First-principles data

With r2SCAN+rVV10, we obtain for ThH₂I₂ (R3̄m) an electrons per atom (filled shells, Th 6d) of 2.4, an electrons per atom (filled shells, Th 5f) of 0.7, a band centre from the valence band top (filled shells, Th 5f) of -1.26 eV, an electrons per atom (filled shells, H 1s) of 1.1, a band centre from the valence band top (filled shells, H 1s) of -2.95 eV and an electrons per atom (filled shells, I 5p) of 5.1.

With r2SCAN+rVV10, we obtain for C10H12N2O10S2Zn (P21/c) an electrons per atom (filled shells, N 2p) of 3.6, a band centre from the valence band top (filled shells, N 2p) of -6.47 eV, an electrons per atom (filled shells, H 1s) of 0.5, a band centre from the valence band top (filled shells, H 1s) of -6.50 eV, an electrons per atom (filled shells, Zn 3d) of 10 and a band centre from the valence band top (filled shells, Zn 3d) of -3.78 eV.

With r2SCAN+rVV10, we obtain for Ba₅Bi₂OS (P4/mmm) an electrons per atom (filled shells, Ba 5p) of 5.9, a band centre from the valence band top (filled shells, Ba 5p) of -13.62 eV, an electrons per atom (filled shells, Bi 6s) of 1.8, a band centre from the valence band top (filled shells, Bi 6s) of -9.60 eV, an electrons per atom (filled shells, Bi 6p) of 4.8 and a band centre from the valence band top (filled shells, Bi 6p) of -1.12 eV.

With r²SCAN, we obtain for YCuSnS₃ (Cmcm) an electrons per atom (filled shells, Y 4d) of 1.9, an electrons per atom (filled shells, Cu 3d) of 9.7, a band centre from the valence band top (filled shells, Cu 3d) of -2.14 eV, an electrons per atom (filled shells, Sn 5s) of 1.9, a band centre from the valence band top (filled shells, Sn 5s) of -5.76 eV and an electrons per atom (filled shells, Sn 5p) of 1.4.

Calculations on Ag₆ZnIn₂ (P4₂/mnm) with r²SCAN yield an electrons per atom (filled shells, In 5p) of 2.8 and a band centre from the Fermi level (filled shells, In 5p) of -3.35 eV.

With r2SCAN+U, we obtain for Ba₄Mn₃ThO₁₂ (R3̄m) an electrons per atom (filled shells, Ba 5p) of 5.9, a band centre from the valence band top (filled shells, Ba 5p) of -10.80 eV, an electrons per atom (filled shells, Mn 3d) of 4.8, a band centre from the valence band top (filled shells, Mn 3d) of -3.46 eV, an electrons per atom (filled shells, Th 6d) of 1.6 and a band centre from the valence band top (filled shells, Th 6d) of -2.73 eV.

With r²SCAN, we obtain for ZnSnGe₂O₆ (C2/c) an electrons per atom (filled shells, Zn 3d) of 9.9, a band centre from the valence band top (filled shells, Zn 3d) of -5.42 eV, an electrons per atom (filled shells, Sn 5s) of 1.6, a band centre from the valence band top (filled shells, Sn 5s) of -3.69 eV, an electrons per atom (filled shells, Sn 5p) of 1.1 and a band centre from the valence band top (filled shells, Sn 5p) of -3.32 eV.

With r2SCAN+U, we obtain for MnPtSnO₆ (P4₂nm) an electrons per atom (filled shells, Sn 5p) of 0.8, a band centre from the valence band top (filled shells, Sn 5p) of -5.18 eV, an electrons per atom (filled shells, O 2p) of 5.0 and a band centre from the valence band top (filled shells, O 2p) of -3.76 eV.

Calculations on ordered Zr₀.₅Ti₀.₅CuGe₂ (P4mm) with r²SCAN yield an electrons per atom (filled shells, Zr 4d) of 3.2, a band centre from the Fermi level (filled shells, Zr 4d) of -2.27 eV, an electrons per atom (filled shells, Ti 3d) of 3.0, a band centre from the Fermi level (filled shells, Ti 3d) of -1.70 eV, an electrons per atom (filled shells, Cu 3d) of 9.7 and a band centre from the Fermi level (filled shells, Cu 3d) of -3.38 eV.

With r²SCAN, we obtain for BaRuIrSi₂ (I4̄m2) an electrons per atom (filled shells, Si 3p) of 2.9 and a band centre from the Fermi level (filled shells, Si 3p) of -3.34 eV.

With r²SCAN, we obtain for Zr₃CoNiCuAl₃ (P6̄) an electrons per atom (filled shells, Cu 3d) of 9.6, a band centre from the Fermi level (filled shells, Cu 3d) of -3.58 eV, an electrons per atom (filled shells, Al 3p) of 2.5 and a band centre from the Fermi level (filled shells, Al 3p) of -2.92 eV.

With r2SCAN+U+rVV10, we obtain for cubic perovskite TlMnCl₃ an electrons per atom (filled shells, Tl 6s) of 2.0, a band centre from the valence band top (filled shells, Tl 6s) of -3.06 eV, an electrons per atom (filled shells, Tl 6p) of 0.7, an electrons per atom (filled shells, Mn 3d) of 5.2, a band centre from the valence band top (filled shells, Mn 3d) of -2.36 eV and an electrons per atom (filled shells, Cl 3p) of 5.6.

With r2SCAN+U+rVV10, we obtain for Ca₃MnBr₂Cl₆ (C2/m) an electrons per atom (filled shells, Mn 3d) of 5.2, a band centre from the valence band top (filled shells, Mn 3d) of -2.64 eV, an electrons per atom (filled shells, Br 4p) of 5.7, a band centre from the valence band top (filled shells, Br 4p) of -1.37 eV, an electrons per atom (filled shells, Cl 3p) of 5.7 and a band centre from the valence band top (filled shells, Cl 3p) of -1.97 eV.

With r²SCAN, we obtain for FeCo₄Pt₅ (Pmmm) an electrons per atom (filled shells, Fe 3d) of 6.5, a band centre from the Fermi level (filled shells, Fe 3d) of -3.54 eV, an electrons per atom (filled shells, Co 3d) of 7.6, a band centre from the Fermi level (filled shells, Co 3d) of -2.72 eV, an electrons per atom (filled shells, Pt 5d) of 9.0 and a band centre from the Fermi level (filled shells, Pt 5d) of -3.81 eV.

With r²SCAN, we obtain for NbCo₄In (F4̄3m) an electrons per atom (filled shells, Nb 4d) of 4.4, a band centre from the Fermi level (filled shells, Nb 4d) of -2.85 eV, an electrons per atom (filled shells, Co 3d) of 7.8, a band centre from the Fermi level (filled shells, Co 3d) of -2.80 eV, an electrons per atom (filled shells, In 5s) of 1.1 and a band centre from the Fermi level (filled shells, In 5s) of -7.30 eV.

With r²SCAN, we obtain for LaNi3Al9 (R32) an electrons per atom (filled shells, Al 3p) of 2.2 and a band centre from the Fermi level (filled shells, Al 3p) of -3.47 eV.

With r²SCAN, we obtain for CuAu6In (Amm2) an electrons per atom (filled shells, In 5p) of 2.5 and a band centre from the Fermi level (filled shells, In 5p) of -4.32 eV.

Calculations on WPd6Ga (P4/mmm) with r²SCAN yield an electrons per atom (filled shells, Ga 4p) of 2.0 and a band centre from the Fermi level (filled shells, Ga 4p) of -4.15 eV.

Calculations on RbTaTeO₆ (Imma) with r²SCAN yield an electrons per atom (filled shells, Rb 4p) of 6.0, a band centre from the valence band top (filled shells, Rb 4p) of -8.66 eV, an electrons per atom (filled shells, Ta 5d) of 2.3, a band centre from the valence band top (filled shells, Ta 5d) of -3.51 eV, an electrons per atom (filled shells, Te 5s) of 0.6 and a band centre from the valence band top (filled shells, Te 5s) of -9.70 eV.

Calculations on CsAg₂TaTe₄ (Ama2) with r2SCAN+rVV10 yield an electrons per atom (filled shells, Te 5s) of 1.8, a band centre from the valence band top (filled shells, Te 5s) of -10.99 eV, an electrons per atom (filled shells, Te 5p) of 4.6 and a band centre from the valence band top (filled shells, Te 5p) of -2.32 eV.

With r²SCAN, we obtain for Ti2Ga3Al3 (Pmmm) an electrons per atom (filled shells, Ti 3d) of 3.2, a band centre from the Fermi level (filled shells, Ti 3d) of -2.21 eV, an electrons per atom (filled shells, Ga 4s) of 1.0, a band centre from the Fermi level (filled shells, Ga 4s) of -7.34 eV, an electrons per atom (filled shells, Ga 4p) of 2.3 and a band centre from the Fermi level (filled shells, Ga 4p) of -4.40 eV.

Calculations on Ba4SnTe5 (I4/mmm) with r2SCAN+rVV10 yield an electrons per atom (filled shells, Ba 5p) of 6.0, a band centre from the valence band top (filled shells, Ba 5p) of -12.84 eV, an electrons per atom (filled shells, Sn 5s) of 1.9, a band centre from the valence band top (filled shells, Sn 5s) of -5.84 eV, an electrons per atom (filled shells, Sn 5p) of 1.8 and an electrons per atom (filled shells, Te 5s) of 1.8.

Calculations on FrMnFeF₆ (Imma) with r2SCAN+U yield an electrons per atom (filled shells, Mn 3d) of 5.1, a band centre from the valence band top (filled shells, Mn 3d) of -2.29 eV, an electrons per atom (filled shells, Fe 3d) of 5.5, a band centre from the valence band top (filled shells, Fe 3d) of -7.68 eV, an electrons per atom (filled shells, F 2p) of 5.7 and a band centre from the valence band top (filled shells, F 2p) of -5.03 eV.

With r2SCAN+rVV10, we obtain for RbCaHgCl₅ (C2/c) an electrons per atom (filled shells, Rb 4p) of 6.0, a band centre from the valence band top (filled shells, Rb 4p) of -8.35 eV, an electrons per atom (filled shells, Hg 5d) of 10, a band centre from the valence band top (filled shells, Hg 5d) of -4.97 eV, an electrons per atom (filled shells, Cl 3p) of 5.7 and a band centre from the valence band top (filled shells, Cl 3p) of -1.09 eV.

With r2SCAN+U+rVV10, we obtain for NaCdCrCl6 (P-31c) an electrons per atom (filled shells, Cd 4d) of 10, a band centre from the valence band top (filled shells, Cd 4d) of -6.57 eV, an electrons per atom (filled shells, Cr 3d) of 4.4, a band centre from the valence band top (filled shells, Cr 3d) of -1.98 eV, an electrons per atom (filled shells, Cl 3p) of 5.6 and a band centre from the valence band top (filled shells, Cl 3p) of -1.70 eV.

Calculations on Ca₂Zn₅Si₃ (P4̄m2) with r²SCAN yield an electrons per atom (filled shells, Zn 3d) of 10, a band centre from the Fermi level (filled shells, Zn 3d) of -7.55 eV, an electrons per atom (filled shells, Si 3p) of 3.4 and a band centre from the Fermi level (filled shells, Si 3p) of -4.01 eV.

Calculations on La₃Pd₄P₄ (Immm) with r²SCAN yield an electrons per atom (filled shells, P 3p) of 3.7 and a band centre from the Fermi level (filled shells, P 3p) of -3.84 eV.

With r²SCAN, we obtain for La5Ir2Sn (I4/mcm) an electrons per atom (filled shells, Sn 5s) of 1.4, a band centre from the Fermi level (filled shells, Sn 5s) of -7.10 eV, an electrons per atom (filled shells, Sn 5p) of 3.0 and a band centre from the Fermi level (filled shells, Sn 5p) of -1.66 eV.

Calculations on La₃AsS₆ (Cmc2₁) with r2SCAN+rVV10 yield an electrons per atom (filled shells, La 5d) of 1.7, an electrons per atom (filled shells, La 4f) of 0.2, a band centre from the valence band top (filled shells, La 4f) of -1.31 eV, an electrons per atom (filled shells, As 4s) of 1.8, a band centre from the valence band top (filled shells, As 4s) of -10.29 eV and an electrons per atom (filled shells, As 4p) of 2.6.

Calculations on Sr2Ni4SnAs3 (P-4m2) with r²SCAN yield an electrons per atom (filled shells, Ni 3d) of 9.0, a band centre from the Fermi level (filled shells, Ni 3d) of -1.80 eV, an electrons per atom (filled shells, Sn 5s) of 1.5, a band centre from the Fermi level (filled shells, Sn 5s) of -7.69 eV, an electrons per atom (filled shells, Sn 5p) of 2.9 and a band centre from the Fermi level (filled shells, Sn 5p) of -3.34 eV.

With r²SCAN, we obtain for TlSr₃RhO₆ (R3̄c) an electrons per atom (filled shells, Tl 6s) of 1.0, a band centre from the valence band top (filled shells, Tl 6s) of -6.19 eV, an electrons per atom (filled shells, Tl 6p) of 0.8, a band centre from the valence band top (filled shells, Tl 6p) of -3.70 eV, an electrons per atom (filled shells, Rh 4d) of 7.3 and a band centre from the valence band top (filled shells, Rh 4d) of -2.44 eV.

Calculations on La₂Rh₅ZnB₂ (P4/mbm) with r²SCAN yield an electrons per atom (filled shells, Zn 3d) of 10, a band centre from the Fermi level (filled shells, Zn 3d) of -6.83 eV, an electrons per atom (filled shells, B 2p) of 2.3 and a band centre from the Fermi level (filled shells, B 2p) of -3.96 eV.